Computed values

With HSE06 on r2SCAN geometries, we obtain for an O atom (bonded to 2 Ga and 1 Zn; 3.93 Å from the defect) at interstitial H (charge +1; as a hydroxyl; nearest metals Ga at 2.4 Å, Zn at 2.5 Å, Ga at 2.6 Å, Zn at 3.1 Å and Zn at 3.1 Å) in a-GaZnO (Ga:Zn = 1:1) (remark: such values missed their lab check; a learned potential made the glass; includes a lasting rearrangement of the glass) a ¹⁷O QCC (C_Q) of 5.47 MHz.
Calculations on an O atom (bonded to 1 In and 2 Ga; 2.91 Å from the defect) at an O vacancy (charge +2; the missing O was bonded to 1 In and 2 Ga; nearest metals Ga at 1.9 Å, Ga at 2.3 Å, In at 2.5 Å, In at 3.0 Å and Ga at 3.2 Å) in amorphous 2:3:1 indium-gallium-zinc oxide with r2SCAN meta-GGA (remark: such values missed their lab check; a learned potential made the glass) yield a ¹⁷O QCC (C_Q) of 5.05 MHz and an electric-field-gradient (EFG) asymmetry η of 0.80.
With HSE06 on r2SCAN geometries, we obtain for an O atom (bonded to 1 In and 2 Ga; 2.65 Å from the defect) at interstitial H (charge +1; as a hydroxyl; nearest metals Ga at 2.3 Å, Ga at 2.5 Å, Ga at 2.6 Å, Ga at 3.0 Å and Ga at 3.2 Å) in amorphous In-Ga oxide (In:Ga = 1:5) (remark: such values missed their lab check; a learned potential made the glass; the sign means little, as η is near 1) a ¹⁷O QCC (C_Q) of -5.02 MHz.
Calculations on an O atom (bonded to 2 Ga and 1 Zn; 2.80 Å from the defect) at an O vacancy with one H 3.9 Å away (charge -1; as H on metal; the missing O was bonded to 2 Ga and 1 Zn; the metals nearest to the vacant site are Ga at 1.3 Å, Ga at 2.1 Å, In at 2.1 Å, Ga at 3.3 Å and Ga at 3.4 Å) in amorphous 1:2:1 indium-gallium-zinc oxide with r2SCAN meta-GGA (remark: such values missed their lab check; a learned potential made the glass; metals trap two of the electrons, and in HSE06 such forms are almost never as stable as charge +1) yield a ¹⁷O QCC (C_Q) of 5.70 MHz and an electric-field-gradient (EFG) asymmetry η of 0.43.